First-principles data

Formula & Space group & Theory & Result \\
\hline
AuRu & P4/nmm, No. 129 & WC & DOS within ~0.2 eV of E$_{F}$ 0.827 states/eV per atom; average Fermi velocity 4.098 10⁵ m/s \\
BeC$_{4}$Mg & Cmmm, No. 65 & GGA-PBEsol & formation energy per atom 0.68 eV/atom \\
Cu$_{2}$NbRu & P4/mmm, No. 123 & PET-MAD-S 1.6 (machine-learned potential) & arithmetic mean of the Voigt and Reuss shear moduli 64.75 GPa; isotropic Young's modulus in the Voigt–Reuss–Hill (VRH) scheme 173.4 GPa; C11 262.6 GPa; C12 227.4 GPa; C13 112.8 GPa; C33 230.5 GPa \\
Cd$_{3}$Mg$_{3}$SeTe$_{5}$ & P3m1, No. 156 & r²SCAN & effective mass of electrons 0.16 m_e \\